Simulation summary

- amorphous In-Ga-Zn oxide (In:Ga:Zn = 10:1:1), H atom (neighbours In at 1.87 Å (which has 5 O), In at 2.14 Å (4 O); nearest O at 2.56 and 2.77 Å) at an O vacancy holding one H (charge 0; as H on metal; the missing O was bonded to 3 In; nearest metals In at 2.1 Å, In at 2.1 Å, In at 3.1 Å, In at 3.7 Å and Ga at 3.7 Å): HSE06 on r²SCAN geometries (remark: not checked against measurements; a learned potential made the glass; it may ionize in a larger cell; this form is never the stable one in HSE06) isotropic ¹H hyperfine coupling 8.9 MHz, principal ¹H hyperfine value (smallest in size) 8.1 MHz, principal ¹H hyperfine value (middle in size) 8.4 MHz, principal ¹H hyperfine value (largest in size) 10.0 MHz
- gaseous GaMe2I, name: iododimethylgallium: binary-encounter-Bethe (BEB) theory on Hartree-Fock orbitals with an ωB97M-V threshold (remark: not checked against measurements) total electron-impact ionization cross section at 10 eV 0.225 Å², total electron-impact ionization cross section at 12 eV 1.35 Å², total electron-impact ionization cross section at 15 eV 3.20 Å², total electron-impact ionization cross section at 20 eV 6.65 Å², total electron-impact ionization cross section at 30 eV 10.8 Å², total electron-impact ionization cross section at 50 eV 13.8 Å²
- a-InZnO (In:Zn = 1:5), Zn atom (neighbours O at 1.98, 1.99, 1.99 and 2.04 Å; nearest metal Zn at 2.71 Å; 2.05 Å from the defect) at an O vacancy (charge +2; the missing O was bonded to 4 Zn; nearest metals Zn at 1.7 Å, Zn at 2.1 Å, Zn at 2.9 Å, Zn at 2.9 Å and Zn at 3.0 Å): DFT (r2SCAN) (remark: not checked against measurements; a learned potential made the glass; without the cell's charged background, about 0.2 eV higher per unit of positive charge; with the core hole its sign may differ) initial-state Zn 1s binding-energy shift (relative to its element's mean in the defect-free film) 0.08 eV, initial-state Zn 1s binding-energy shift (relative to the same atom without the defect) 0.29 eV
- amorphous Al2O3 surface bearing 7.2 OH groups per nm², reaction Mo(CO)6 → Mo(CO)5* + CO at a full inhibitor layer of CF3COOH (bound by CF3COOH + OH* → C2O2F3* + H2O; 3.6 per nm²), less one molecule per cell,, 1.11 nm² supercell: r²SCAN+rVV10 (remark: one patch of a glass that a learned potential made; the slab has a lower form) Bader charge of the reacting O atom at the transition state -1.44 e, Bader charge of the reacting Mo atom at the transition state 1.42 e, Bader charge of the reacting C atom at the transition state 1.14 e
- SiMe3(OEt) adsorbed on bare Ru(0001), molecular adsorption, coverage 0.99 nm⁻²: r²SCAN+rVV10 (remark: at best metastable, as a reacted form is lower in r2SCAN+rVV10) deformation energy of the surface 0.07 eV, deformation energy of the adsorbate 0.15 eV, interaction energy of the deformed adsorbate and surface -1.35 eV, nonlocal dispersion term of the adsorption energy -0.71 eV
- ZnInGaO4 (space group R3m, No. 160), Na_In center: DD-RSH-CAM distance from the Na atom to its nearest neighbour, O (charge 0) 2.20 Å, displacement of the Na atom from the lattice site (charge 0) 0.28 Å, distance from the Na atom to its nearest neighbour, O (charge -1) 2.26 Å, displacement of the Na atom from the lattice site (charge -1) 0.11 Å, distance from the Na atom to its nearest neighbour, O (charge -2) 2.36 Å, displacement of the Na atom from the lattice site (charge -2) 0.01 Å
- Si(001)-(2×1):H with non-rebonded SB steps, reaction BCl3(g) + H* → BCl2* + HCl(g) (exchange with a surface group; the two bonds swap partners) at a surface Si atom at a step's edge, 4.73 nm² surface cell: r²SCAN+rVV10 B-Si distance at the transition state (a bond that the reaction forms) 2.21 Å, Cl-H distance at the transition state (a bond that the reaction forms) 1.58 Å, Si-H distance at the transition state (a bond that the reaction breaks) 1.92 Å, B-Cl distance at the transition state (a bond that the reaction breaks) 2.38 Å, lower bound on the transition state's imaginary frequency 701 cm-1
- isolated neutral F–S atom pair, lowest electronic state found, relative to the separated-atom limit: scalar-relativistic r²SCAN (remark: not checked against measurements) interaction energy (0.35 Å apart) 952.1 eV, interaction energy (0.4 Å apart) 683.4 eV, interaction energy (0.45 Å apart) 509.5 eV, interaction energy (0.5 Å apart) 392.3 eV, interaction energy (0.6 Å apart) 237.7 eV, interaction energy (0.7 Å apart) 132.4 eV
- non-crystalline In–Ga–Zn oxide with [In]:[Ga]:[Zn] = 3:1:1, O atom (bonded to 1 In and 3 Zn; 3.93 Å from the defect) at interstitial H (charge -1; as H on metal; nearest metals In at 1.9 Å, In at 2.1 Å, In at 2.9 Å, In at 3.2 Å and In at 3.7 Å): LAK on r²SCAN geometries (remark: such values missed their lab check; a learned potential made the glass; usually not the lowest form at this charge; includes a lasting rearrangement of the glass) quadrupole coupling C_Q of ¹⁷O -3.09 MHz
- splitting of the SiH2-Si bond by OH⁻ at a (100)-type edge atom of a water-solvated ten-atom silicon cage with dangling bonds saturated by hydrogen, extra explicit waters: 3, etchant: 1 M, mechanism: associative: PBE0-D3(BJ)/SMD//B3LYP-D4 (remark: this method missed its lab check; the change with temperature is unreliable) log10 of the Eyring rate per bond in s⁻¹ (80 °C, 1 mol/L of etchant) 2.7
- Bi at the coincidence boundary between Cu (111) and Ru (0001), areal solute density 1/0.72 nm⁻², commensurate 13:12 surface cells, θ = 16.1°, ε(Ru) = -2.7%, -2.7%: DFT (r2SCAN) (remark: not checked against measurements; an idealized interface, with no sites tried inside the Ru; the conductor would break within itself first) free-surface segregation energy from a substitutional site in bulk Cu (negative if bound) (solute on the Ru fracture surface) -3.37 eV
- aqueous cleavage of the In-O bond of In(OH)2(H2O)-OZn(OH)(H2O)2 (a cluster model of an oxide of In, Ga, Zn or Sn, such as IGZO or ITO) by oxalic acid, 3 additional explicit H₂O, etchant at 1 mol L⁻¹, path starting with binding of the new group at the metal center: ωB97M-V/SMD//B3LYP-D4 (remark: this method missed its lab check; includes the metal's uptake of water; the metal may hold too few waters; forms with a further bridge, which can be much lower, were left out) Gibbs energy of the product complex relative to the separated reactants (25 °C) -67.2 kJ/mol
- the aqueous cleavage of the Si-N bond of Si(NH2)2F-NHSiH3 (a cluster model of silicon nitride) by HF2⁻, 4 further explicit waters, etchant at 1 mol/L, associative path: ωB97M-V/SMD//B3LYP-D4 (remark: this method missed its lab check) electronic energy of the reactant complex relative to the separated reactants -39.5 kJ/mol, electronic energy of the first transition state relative to the separated reactants (Si-F forms and H transfer) -22.8 kJ/mol, electronic energy of the first intermediate relative to the separated reactants (adduct) -57.6 kJ/mol, electronic energy of the second transition state relative to the separated reactants (H transfer) -48.4 kJ/mol, electronic energy of the second intermediate relative to the separated reactants (adduct) -118.1 kJ/mol, electronic energy of the third transition state relative to the separated reactants (Si-F forms) -61.6 kJ/mol
- electron-induced loss of a singly charged hydrogen cation from gas-phase BH2Br leaving neutral BHBr and 2 free electrons: ωB97M-V//ωB97X-D3(BJ) (remark: not checked against measurements) thermochemical threshold energy at 0 K 17.94 eV
- clean (111) surface of copper, reaction EtOH → OEt* + H* (by O-H scission; EtOH = ethanol), 0.88 nm² supercell: optB88-vdW//r²SCAN+rVV10 (remark: r2SCAN+rVV10 missed its lab check on barriers) activation barrier (from the adsorbed state) 1.22 eV, transition-state energy (relative to the separated reactants) 0.69 eV
- model native oxide of Cu: Cu2O(100), bridging OH coverage 5.6 per nm², reaction O-H* + Zr(NMe2)4 → O-Zr(NMe2)3* + HNMe2 (Zr(NMe2)4 = tetrakis(dimethylamido)zirconium), 1.43 nm² supercell: r²SCAN+rVV10 (remark: not checked against measurements) reaction energy (from the separated reactants to the adsorbed products) -2.41 eV, reaction energy (from the separated reactants to the separated products) -1.78 eV, desorption energy of the gaseous product 0.62 eV
- amorphous SiC:H with a hydrogen content of 42 at.% (simulation cell Si40C44H60), reaction Si-H + HF → Si-F + H2 of one molecule with one Si-H bond, at one 1.48 Å bond picked as typical, with the attacked Si bonded to 1 H and 3 C, and the leaving H to 1 Si, in the product: r²SCAN+rVV10 (remark: the glass is a bond-switching model) Bader charge of the attacked Si 2.90 e, Bader charge of the molecule's F -0.88 e
- wurtzite AlN with Ca on 16.7% of the cation sites and Zr on 16.7% of the cation sites, (0001) film at 0% biaxial strain, one quasi-random Al32Ca8Zr8N48 cell: DFT (LDA) (remark: not checked against measurements) longitudinal sound speed along c at open circuit 8.02 km/s
- BaCu2Sb2 (space group P4/nmm, No. 129), r2SCAN-relaxed structure: DFT (r2SCAN) product ρλ of resistivity and mean free path (constant mean free path, along a) 15.0 ×10⁻¹⁶ Ω m², product ρλ of resistivity and mean free path (constant mean free path, along c) 56.8 ×10⁻¹⁶ Ω m², product ρλ of resistivity and mean free path (constant mean free path, from the conductivity's mean over directions) 19.8 ×10⁻¹⁶ Ω m²
- gas-phase dissociation BeMe → Be + CH3: ωB97M-V//ωB97X-D3(BJ) (remark: not checked against measurements) bond dissociation energy at 0 K 2.10 eV
- In_Ta in a-Ta36Si14N50, averaged over the different sites: PBEsol on r²SCAN geometries (remark: not checked against measurements; a learned potential made the glass; other atoms move most in some hops; only 1 site gave a value; sites were chosen for an easy hop of the host's atom) barrier to hop into a neighbouring Ta vacancy 0.64 eV
- Si-O hydrolysis step in acidic wet etching of SiO2 (modeled by the Si(OH)3-OSiH3 cluster) with aqueous H3O⁺, no further explicit waters, etchant at 1 mol/L, associative path: ωB97M-V/C-PCM//B3LYP-D4 (remark: this method missed its lab check; with so few waters the separated reactants lie too high, so the etchant seems too reactive) Gibbs energy barrier at 25 °C (largest rise from the reactants or any minimum reached first) 56.5 kJ/mol, log10 of the Eyring rate per bond in s⁻¹ (25 °C, 1 mol/L of etchant) 2.9
- NiH⁺ + I + 2e⁻ channel in electron ionization of gaseous NiHI: ωB97M-V//ωB97X-D3(BJ) (remark: not checked against measurements) thermochemical threshold energy at 0 K 10.69 eV
- O vacancy with added N near the amorphous Al2O3/amorphous InGa3Zn2O8 interface, 1.1 Å into the a-InGa3Zn2O8 from interface 1: HISS (remark: one site in one model; a metastable level in HSE06; includes a wider rearrangement of the stack; the same calculation in HSE06 missed its lab check) transition level above valence band of amorphous InGa3Zn2O8 (+3/+2) 2.34 eV, transition level above valence band of amorphous InGa3Zn2O8 (+1/0) 2.81 eV
- H_O (one H on an O site) in amorphous In-Ga-Zn oxide with In:Ga:Zn = 2:1:2, mean value over the sites: DD-PBE0 (remark: a learned potential made the glass; not checked against measurements) reaction energy per H of filling the vacancy from H2 gas (negative if favourable) (charge 0 when empty and +1 when filled, Fermi level at the conduction band minimum) -0.21 eV, reaction energy per H of filling the vacancy from H2 gas (negative if favourable) (charge +2 when empty and +1 when filled, Fermi level at the conduction band minimum) -0.95 eV
- a-InGaO (In:Ga = 1:1), 108 O atoms, undefected host, quenched structure no. 4: r²SCAN with semicore states (remark: such values missed their lab check; a learned potential made the glass) mean size of the quadrupole coupling C_Q of ¹⁷O (over all) 4.43 MHz, mean size of the quadrupole coupling C_Q of ¹⁷O (over the 75 bonded to 3 metals) 5.12 MHz, mean size of the quadrupole coupling C_Q of ¹⁷O (over the 31 bonded to 4 metals) 2.67 MHz
- amorphous Si3N4 with 4.3 NH2 and 4.3 NH per nm², bis(2,4-dimethylpentadienyl)ruthenium adsorbed on a full inhibitor layer of acetic acid (bound by AcOH + NH2* → C2H3O2* + NH3; 4.3 per nm²), less one molecule per cell,, 1.16 nm² cell: optB88-vdW//r²SCAN+rVV10 (remark: not checked against measurements; one patch of a glass that a learned potential made; the slab has a lower form) molecular adsorption energy (negative if bound) -1.08 eV
- the gas-phase reaction La(tBu)3 → LaH(tBu)2 + Me2C=CH2: ωB97M(2)//PBE0-D3(BJ) (remark: not checked against measurements; the saddle lies below the separated products) activation enthalpy at 298 K (one step) 48.3 kJ/mol
- a free-standing (110) film of 4 cation layers cut from non-polar orthorhombic (Pbcn) ZrO2, indexed on a 5.0 × 5.6 × 5.2 Å cell, bare: r²SCAN+rVV10 (remark: not checked against measurements; the Pbcn crystal isn't quite a minimum; it may have no barrier to the lower form; only metastable) effective coordination number in cation layer 1 (counted from the surface, mean of both faces) 5.4, effective coordination number in cation layer 2 (counted from the surface, mean of both faces) 6.1
- bond scission in MoO2(HBr)N* to give MoO2N* and HBr* on a β-Mo2N(001) slab terminated by Mo and N atoms: harmonic transition-state theory on RPBE//rev-vdW-DF2 (remark: only an estimate, as no saddle converged; a reactant or product has no intact minimum) log10 of the backward rate constant in s⁻¹ (300 °C, per site at unit coverages) 13.1
- Si-O bond breaking by H2O in the water-solvated Si(OH)3-OSi(OH)F2 cluster model of SiO2, associative pathway in pure water, 3 extra explicit H2O: r²SCAN-D4/SMD//B3LYP-D4 (remark: this method missed its lab check) Gibbs energy barrier at 25 °C (largest rise from the reactants or any minimum reached first) 64.7 kJ/mol, log10 of the Eyring rate per bond in s⁻¹ (25 °C, in pure water) 1.5
- isolated neutral S–Rh atom pair, lowest electronic state found, unrestricted calculation: scalar-relativistic r²SCAN expectation value of S² (0.25 Å apart) 3.78, expectation value of S² (0.3 Å apart) 4.23, expectation value of S² (0.35 Å apart) 0.85, expectation value of S² (0.4 Å apart) 0.78, expectation value of S² (0.45 Å apart) 0.77, expectation value of S² (0.5 Å apart) 0.76